Computed values

Calculations on an isolated sheet of bulk Janus 3R-MoSSe (number of layers: 3) with SevenNet-l3i5+D3(BJ) (machine-learned potential) yield a cleavage energy of 0.6 J/m2.
With LDA, we obtain for an isolated sheet of PbSn2O3 in P21/m (layer number N = 1) a cleavage energy of 0.5 J/m2.
With PBE+D3(BJ), we obtain for a sheet of Zn2PBr in R3m (2 layers) a cleavage energy of 0.3 J/m2.
With PET-OMAD-S+D3(BJ) (machine-learned potential), we obtain for an isolated sheet of BiSbSeTe2 in R3m (number of layers: 3) a cleavage energy of 0.8 J/m2.
Calculations on an isolated sheet of InTeI in P21/c (number of layers: 2) with PET-OMAD-S+D3(BJ) (machine-learned potential) yield a cleavage energy of 0.4 J/m2.
With rev-vdW-DF2, we obtain for an isolated sheet of Ta2PdS6 in C2/m (layer number N = 1) a cleavage energy of 0.4 J/m2.
Calculations on an isolated sheet of CuSnO2 in P4mm (number of layers: 3) with PBE+D3(BJ) (remark: doubtful) yield a cleavage energy of 0.4 J/m2.
With PET-OMAD-S+D3(BJ) (machine-learned potential), we obtain for an isolated sheet of W2S3Te in Pmn21 (layer number N = 1) a cleavage energy of 0.9 J/m2.